Simulation summary

Crystal & Space group & Method & Electron density-of-states effective mass [m0] & Hole DOS mass [m0] \\
\hline
Al$_{2}$HgMg$_{4}$Te$_{8}$ & I-4m2 & r2SCAN+rVV10, without spin-orbit coupling, at 300 K & 0.16 & 6.10 \\